Simulation summary

At the ωB97X-D3(BJ) level, the product complex of the gas-phase protolysis Co(EtCp)2 + N2H4 → Co(NH2NH)(EtCp) + EtCpH (doublet; EtCpH: 1-ethylcyclopentadiene) shows an entropy at 298 K and 1 bar relative to the separated reactants of -140.3 J/(mol K), a total Hirshfeld charge on the first reactant's atoms of -0.05 e and a net spin population on the first reactant's atoms of 1.01.
At the ωB97X-D3(BJ) level, the pre-reaction complex of the gas-phase protolysis Ir(OH)₂F₄ + H₂O → Ir(OH)₃F₃ + HF (quartet state) shows an entropy at 298 K and 1 bar relative to the separated reactants of -135.3 J/(mol K), a H-O distance (additional bond between the two reactants) of 1.54 Å, a H-O Mayer bond order (additional bond between the two reactants) of 0.21, a total Hirshfeld charge on the first reactant's atoms of -0.16 e and a net spin population on the first reactant's atoms of 2.99.
According to ωB97X-D3(BJ), the product complex of the gas-phase ligand exchange PtH(CH3)(CO)2 + BH3 → PtH2(CO)2 + BH2CH3 (singlet) has an entropy at 298 K and 1 bar relative to the separated reactants of -159.0 J/(mol K), a Pt-B distance (additional bond between the two reactants) of 2.29 Å, a Pt-B Mayer bond order (additional bond between the two reactants) of 0.26, a Pt-H distance (additional bond between the two reactants) of 1.85 Å, a Pt-H Mayer bond order (additional bond between the two reactants) of 0.35 and a total Hirshfeld charge on the first reactant's atoms of 0.26 e.
At the ωB97X-D3(BJ) level, the pre-reaction complex of the gas-phase protolysis GaF₃ + CH₃SH → Ga(CH₃S)F₂ + HF (spin singlet) shows an entropy at 298 K and 1 bar relative to the separated reactants of -141.0 J/(mol K) and a total Hirshfeld charge on the first reactant's atoms of -0.39 e.
According to ωB97X-D3(BJ), an intermediate species in the vapor-phase ligand exchange of HfCl₄ with BBr₃ producing HfBrCl₃ and BBr₂Cl (spin singlet, original and newly formed bonds coexisting) has an entropy at 298 K and 1 bar relative to the separated reactants of -170.7 J/(mol K), a Hf-Br distance (additional bond between the two reactants) of 2.79 Å, a Hf-Br Mayer bond order (additional bond between the two reactants) of 0.46 and a total Hirshfeld charge on the first reactant's atoms of -0.04 e.
According to ωB97X-D3(BJ), the pre-reaction complex of the gas-phase oxidative addition IrH(PF₃)₃ + CH₃CH₂I → IrH(C₂H₅)I(PF₃)₃ (spin singlet) has an entropy at 298 K and 1 bar relative to the separated reactants of -186.4 J/(mol K) and a total Hirshfeld charge on the first reactant's atoms of -0.24 e.
At the ωB97X-D3(BJ) level, the reactant complex of the gas-phase abstraction Ir(Me-amd)(CO)2 + CH3 → Ir(CH3NC(CH3)NCH2)(CO)2 + CH4 (doublet; Me-amd: N,N'-dimethylacetamidinate) shows an entropy at 298 K and 1 bar relative to the separated reactants of -95.7 J/(mol K), a total Hirshfeld charge on the first reactant's atoms of 0.00 e and a net spin population on the first reactant's atoms of 0.03.
According to ωB97X-D3(BJ), the pre-reaction complex of the gas-phase protolysis Ti(CH₃)Cl₃ + HCOOH → Ti(HCOO)Cl₃ + CH₄ (spin singlet) has an entropy at 298 K and 1 bar relative to the separated reactants of -155.5 J/(mol K), a Cl-H distance (additional bond between the two reactants) of 2.06 Å, a Cl-H Mayer bond order (additional bond between the two reactants) of 0.16 and a total Hirshfeld charge on the first reactant's atoms of -0.17 e.
At the ωB97X-D3(BJ) level, an intermediate of the gas-phase reaction Ru(EtCp)(dmpd) + Si(NH2)4 → Ru(EtCp)(NH2) + Si(NH2)3(CH(C(CH2)(CH3))2) (singlet, with both the old and the new bonds; second reactant: a molecular model of an amino group; surface modeled: silicon nitride; dmpd: 2,4-dimethylpentadienyl) shows an entropy at 298 K and 1 bar relative to the separated reactants of -207.5 J/(mol K), a Ru-N distance (additional bond between the two reactants) of 2.12 Å, a Ru-N Mayer bond order (additional bond between the two reactants) of 0.52 and a total Hirshfeld charge on the first reactant's atoms of 0.06 e.
According to ωB97X-D3(BJ), the prereaction complex for the ligand exchange CoCl₂(g) + Zn(C₂H₅)₂(g) → Co(C₂H₅)Cl(g) + Zn(C₂H₅)Cl(g) (quartet state) has an entropy at 298 K and 1 bar relative to the separated reactants of -151.2 J/(mol K), a Co-C distance (additional bond between the two reactants) of 2.50 Å, a Co-C Mayer bond order (additional bond between the two reactants) of 0.23, a total Hirshfeld charge on the first reactant's atoms of -0.05 e and a net spin population on the first reactant's atoms of 2.93.
At the ωB97X-D3(BJ) level, the reactant complex of the gas-phase oxidative addition Ir(Me-amd)(CO) + HI → IrH(Me-amd)I(CO) (singlet; Me-amd: N,N'-dimethylacetamidinate) shows an entropy at 298 K and 1 bar relative to the separated reactants of -144.6 J/(mol K) and a total Hirshfeld charge on the first reactant's atoms of -0.23 e.
According to ωB97X-D3(BJ), the reactant complex of the gas-phase abstraction Al(CH3CH(CH3)O)(CH3)2 + O → Al(CH3CH(CH3)O)(CH2)(CH3) + OH (S = 1) has an entropy at 298 K and 1 bar relative to the separated reactants of -122.0 J/(mol K), a Al-O distance (additional bond between the two reactants) of 1.76 Å, a Al-O Mayer bond order (additional bond between the two reactants) of 1.06, a total Hirshfeld charge on the first reactant's atoms of 0.30 e and a net spin population on the first reactant's atoms of 1.04.
According to ωB97X-D3(BJ), the product complex of the gas-phase reaction Hf(CH3O)(MeCp)2(CH3) + SiH(NH2)3 → HfH(MeCp)2(CH3) + Si(NH2)3(OCH3) (singlet; second reactant: a molecular model of a hydride on nitride; surface modeled: silicon nitride) has an entropy at 298 K and 1 bar relative to the separated reactants of -204.6 J/(mol K), a Hf-N distance (additional bond between the two reactants) of 2.47 Å, a Hf-N Mayer bond order (additional bond between the two reactants) of 0.39 and a total Hirshfeld charge on the first reactant's atoms of -0.12 e.
At the ωB97X-D3(BJ) level, the reactant complex of the gas-phase oxidative addition Ru(tmm)(CO)2 + SiHCl3 → RuH(SiCl3)(tmm)(CO)2 (singlet; tmm: trimethylenemethane) shows an entropy at 298 K and 1 bar relative to the separated reactants of -167.4 J/(mol K), a Ru-Cl distance (additional bond between the two reactants) of 2.52 Å, a Ru-Cl Mayer bond order (additional bond between the two reactants) of 0.34 and a total Hirshfeld charge on the first reactant's atoms of -0.13 e.
According to ωB97X-D3(BJ), the complex of TaH₂I₃ with SiH₃I formed when TaHI₄ and SiH₄ exchange ligands in the gas phase (spin singlet) has an entropy at 298 K and 1 bar relative to the separated reactants of -132.5 J/(mol K) and a total Hirshfeld charge on the first reactant's atoms of -0.02 e.
At the ωB97X-D3(BJ) level, the product complex of the gas-phase protolysis Rh(MeCp)(chd) + HBr → Rh(chd)Br + MeCpH (singlet; MeCpH: 1-methylcyclopentadiene, chd: 1,3-cyclohexadiene) shows an entropy at 298 K and 1 bar relative to the separated reactants of -161.4 J/(mol K) and a total Hirshfeld charge on the first reactant's atoms of 0.30 e.
At the ωB97X-D3(BJ) level, an intermediate of the gas-phase abstraction WO2Cl2 + GeH3 → WO2Cl + GeH3Cl (doublet, with both the old and the new bonds, off the path) shows an entropy at 298 K and 1 bar relative to the separated reactants of -139.2 J/(mol K), a total Hirshfeld charge on the first reactant's atoms of -0.29 e and a net spin population on the first reactant's atoms of 0.96.
At the ωB97X-D3(BJ) level, a gas-phase MoOCl₃ + SiF₂ → MoO(SiClF₂)Cl₂ insertion intermediate (doublet intermediate bearing both the old and the new bond) shows an entropy at 298 K and 1 bar relative to the separated reactants of -174.5 J/(mol K), a total Hirshfeld charge on the first reactant's atoms of -0.07 e and a net spin population on the first reactant's atoms of 0.97.
According to ωB97X-D3(BJ), the reactant complex of the gas-phase abstraction Ta((CH3)3CN)(N(CH3)2)3 + CH3 → Ta(CH3C(CH2)(CH3)N)(N(CH3)2)3 + CH4 (multiplicity = 2) has an entropy at 298 K and 1 bar relative to the separated reactants of -90.9 J/(mol K), a total Hirshfeld charge on the first reactant's atoms of -0.01 e and a net spin population on the first reactant's atoms of 0.04.
At the ωB97X-D3(BJ) level, the prereaction complex for the ligand exchange Nb(CH₃O)₅(g) + Zn(C₂H₅)₂(g) → Nb(C₂H₅)(CH₃O)₄(g) + Zn(C₂H₅)(CH₃O)(g) (spin singlet) shows an entropy at 298 K and 1 bar relative to the separated reactants of -191.6 J/(mol K) and a total Hirshfeld charge on the first reactant's atoms of 0.11 e.
At the ωB97X-D3(BJ) level, the pre-reaction complex of the gas-phase protolysis HfI₄ + PH₃ → Hf(PH₂)I₃ + HI (spin singlet) shows an entropy at 298 K and 1 bar relative to the separated reactants of -142.9 J/(mol K) and a total Hirshfeld charge on the first reactant's atoms of -0.18 e.
According to ωB97X-D3(BJ), the product complex of the gas-phase ligand exchange SnCl4 + Al(N(CH3)2)3 → Sn(N(CH3)2)Cl3 + Al(N(CH3)2)2Cl (singlet) has an entropy at 298 K and 1 bar relative to the separated reactants of -202.1 J/(mol K), a Sn-N distance (additional bond between the two reactants) of 2.19 Å, a Sn-N Mayer bond order (additional bond between the two reactants) of 0.58 and a total Hirshfeld charge on the first reactant's atoms of -0.25 e.
According to ωB97X-D3(BJ), the reactant complex of the gas-phase protolysis Nb(CH3O)5 + HCl → Nb(CH3O)4Cl + CH3OH (singlet) has an entropy at 298 K and 1 bar relative to the separated reactants of -136.3 J/(mol K) and a total Hirshfeld charge on the first reactant's atoms of 0.10 e.
At the ωB97X-D3(BJ) level, the reactant complex of the gas-phase protolysis Al(CH3CH(CH3)O)(CH3O)(CH3) + CH3OH → Al(CH3CH(CH3)O)(CH3O)2 + CH4 (spin singlet) shows an entropy at 298 K and 1 bar relative to the separated reactants of -163.1 J/(mol K) and a total Hirshfeld charge on the first reactant's atoms of -0.27 e.